Simulation summary

Y5Mo2O12 [C2] was studied in spin-polarised G0W0@HSE06 (with r²SCAN+U's spin-orbit coupling added), where its conduction-band-edge exchange splitting ΔE_ex (G₀W₀/HSE06 + SOC) equals 0.15 eV, its QP band gap E_g (G0W0/HSE06, with SOC) equals 1.89 eV and its onset of unoccupied d states measured from E_C (G0W0+SOC, HSE06 starting point) equals 0.00 eV.
Within r²SCAN+rVV10, P2-NaCoO2 [P63/mmc] is found to have a V/N of 9.2 Å^3/atom.